Calculated properties

When the vanadium tungsten silicide VW2Si6 (C2/m, #12) is calculated with PBEsol, the Si–neighbour distance averaged over the 10 closest atoms is 2.596 Å.